Calculated properties

| compound | case | functional | quadrupole coupling eQVzz/h of ⁷⁵As [MHz] | net spin on the atom (in its Voronoi cell) [electrons] |
|---|---|---|---|---|
| GaAs | B_Ga-V_Ga pair, charge -1, spin 1, about Cs symmetry, nucleus: As with 1 B at 2.16 Å and 3 Ga at 2.49 Å, 3.56 Å from the atom with the most spin | DD-PBE0 on HSE06 geometries | 28.0 | 0.027 |